Calculated properties

r2SCAN gives Li4 Pd1 Yb1 (F-43m) (remark: without LO-TO splitting) a maximum zone-center phonon frequency (no LO-TO splitting) of 566 cm^-1.

r2SCAN gives O8 Pb1 Si1 Sn2 (C2/m) (remark: without LO-TO splitting) a maximum zone-center phonon frequency (no LO-TO splitting) of 782 cm^-1.

r2SCAN gives Co2 Mo1 (Immm) (remark: without LO-TO splitting) a maximum zone-center phonon frequency (no LO-TO splitting) of 252 cm^-1.

r2SCAN gives NaYO2 (P63/mmc) (remark: without LO-TO splitting) a maximum zone-center phonon frequency (no LO-TO splitting) of 534 cm^-1.

PBEsol predicts that Ga1 N4 Sc3 (I4/mmm) (remark: without LO-TO splitting) has a maximum zone-center phonon frequency (no LO-TO splitting) of 557 cm^-1.

PET-MAD-S 1.6 (machine-learned potential) predicts that Ba3 O9 Sn2 Zr1 (P-3m1) (remark: without LO-TO splitting) has a maximum zone-center phonon frequency (no LO-TO splitting) of 777 cm^-1.

r2SCAN gives GeSi5 (Imm2) (remark: without LO-TO splitting) a maximum zone-center phonon frequency (no LO-TO splitting) of 509 cm^-1.

PBEsol gives Li3 O4 Re1 (I-42m) (remark: without LO-TO splitting) a maximum zone-center phonon frequency (no LO-TO splitting) of 838 cm^-1.